Computed values

PBEsol run on CoNi2Fe3 (C2/m) finished: average distance from Ni to its 12 nearest neighbors = 2.478 Å, average distance from Co to its 12 nearest neighbors = 2.481 Å